With rev-vdW-DF2, we obtain for the reaction AlH2(Cp)* → AlH2* + (Cp)* on Al-terminated Ni2Al3(10-11) (remark: this method missed its lab check; an adsorbate's ring lies on the surface, and has nearly left its metal; an earlier saddle may be higher; no saddle was found on the path) an E_max(proposed path) − E(adsorbed reactant) of 0.24 eV.
With r2SCAN+rVV10 with PBEsol's Born charges and ε∞, we obtain for (Sb, N) co-doped rutile TiO2 with 1 Sb replacing Ti and 1 N replacing O in 16 formula units (energetically lowest arrangement found, zero-stress geometry, Fmm2, a_rutile ≤ b_rutile, monodomain at 0 K, strain-clamped) (remark: this method missed its lab check; a very soft mode makes the permittivity uncertain along one axis; functionals disagree on whether it's polar; the cell is polar, so this may be a frozen ferroelectric's response; undoped rutile TiO2 comes out much too soft) a smallest eigenvalue of the static dielectric tensor of 195, an intermediate principal static dielectric constant of 216 and a largest principal component of the total (electronic + ionic) static dielectric tensor of 980.
Calculations on Mg diffusion along the coincidence interface of Rh(111) with Si-terminated 3C-SiC(111) (matched at 4:3 surface cells, rotated by 30°, SiC strained by 0.7% and 0.7%) with r²SCAN (remark: this method missed its lab check; an idealized interface) yield an Ea along [-101], with any defect formation energy included of 3.25 eV, an Ea along [1-21], with any defect formation energy included of 3.25 eV, a minimum activation energy over directions, referenced to bulk diffusion of -0.34 eV and a lowest grain-boundary diffusion activation energy relative to bulk, including the segregation energy of -0.67 eV.
Calculations on an In atom (bonded to 6 O; 2.67 Å from the defect) at interstitial H (charge +1; as a hydroxyl; nearest metals Zn at 2.4 Å, Ga at 2.6 Å, In at 2.7 Å, Ga at 2.9 Å and Ga at 3.3 Å) in amorphous In-Ga-Zn oxide (In:Ga:Zn = 1:4:1) with r²SCAN (remark: such values missed their lab check, which had only other elements; a learned potential made the glass) yield a ¹¹⁵In nuclear quadrupole coupling constant (C_Q) of -65 MHz and an asymmetry parameter η of the electric field gradient tensor of 0.48.